Calculated properties

DFT-r2SCAN gives Rb₂Be₂Si₂O₇ in Pnn2 a bulk over shear modulus of 2.30, a longitudinal sound speed of 5.26 km/s, a transverse sound speed of 2.76 km/s, a mean sound speed of 3.09 km/s, a Debye temperature of 375 K and a minimum lattice thermal conductivity of 1.0 W/(m K). DFT-r2SCAN gives Y₅Sc in Cm (remark: metallic, and in good metals electrons carry most of the heat) a bulk over shear modulus of 1.49, a longitudinal sound speed of 4.38 km/s, a transverse sound speed of 2.61 km/s, a mean sound speed of 2.89 km/s, a Debye temperature of 270 K and a minimum lattice thermal conductivity of 0.53 W/(m K). DFT-r2SCAN predicts that AgAl6 in R-3m (remark: metallic, and in good metals electrons carry most of the heat) has a bulk over shear modulus of 2.32, a longitudinal sound speed of 6.18 km/s, a transverse sound speed of 3.23 km/s, a mean sound speed of 3.62 km/s, a Debye temperature of 426 K and a minimum lattice thermal conductivity of 1.1 W/(m K). r²SCAN+U gives BaNdFe₂O₅ in P4/mmm a bulk over shear modulus of 1.85, a longitudinal sound speed of 6.15 km/s, a transverse sound speed of 3.44 km/s, a mean sound speed of 3.83 km/s, a Debye temperature of 481 K and a minimum lattice thermal conductivity of 1.3 W/(m K). DFT-r2SCAN predicts that LaMg9Ga3 in C2/m (remark: metallic, and in good metals electrons carry most of the heat) has a bulk over shear modulus of 1.51, a longitudinal sound speed of 5.19 km/s, a transverse sound speed of 3.08 km/s, a mean sound speed of 3.41 km/s, a Debye temperature of 365 K and a minimum lattice thermal conductivity of 0.81 W/(m K). DFT-r2SCAN predicts that Ca5Ga2Al in I4/mcm (remark: metallic, and in good metals electrons carry most of the heat) has a bulk over shear modulus of 1.63, a longitudinal sound speed of 4.82 km/s, a transverse sound speed of 2.80 km/s, a mean sound speed of 3.11 km/s, a Debye temperature of 298 K and a minimum lattice thermal conductivity of 0.60 W/(m K). DFT-r2SCAN predicts that Zr₆AgTe₂ in P-62m (remark: metallic, and in good metals electrons carry most of the heat) has a bulk over shear modulus of 2.27, a longitudinal sound speed of 4.94 km/s, a transverse sound speed of 2.60 km/s, a mean sound speed of 2.91 km/s, a Debye temperature of 308 K and a minimum lattice thermal conductivity of 0.71 W/(m K). DFT-r2SCAN predicts that Ca₃Pt₇Au₂ in R-3m (remark: metallic, and in good metals electrons carry most of the heat) has a bulk over shear modulus of 2.83, a longitudinal sound speed of 4.01 km/s, a transverse sound speed of 1.97 km/s, a mean sound speed of 2.21 km/s, a Debye temperature of 247 K and a minimum lattice thermal conductivity of 0.62 W/(m K).